Computed values

bare (0001) β-Si₃N₄, surface N atom (bonded to 3 Si; 0.4 Å below the adsorbate-free surface's top heavy atom) beside reacted CHF3 (split into CHF (on N) and 2 × F (on Si)), adsorption density 0.67 nm⁻² by r2SCAN+rVV10 (remark: the surface is metastable, as it has a lower form; other products may be lower) → smallest bond length d(N–Si) 1.69 Å, maximum bond distance r_max(N–Si) 1.94 Å
bare Cu₂O(111) surface, N atom (in H8NSi3; bonded to 3 Si) of reacted trisilylamine (split into H8NSi3 (on Cu and O) and H (on Cu)), adsorption density 0.81 nm⁻² by r2SCAN+rVV10 (remark: another termination may be more stable; the surface is metastable, as it has a lower form; other products may be lower) → smallest bond length d(N–Si) 1.72 Å, maximum bond distance r_max(N–Si) 1.76 Å, vertical offset Δz from the highest non-H atom of the pre-adsorption surface 1.8 Å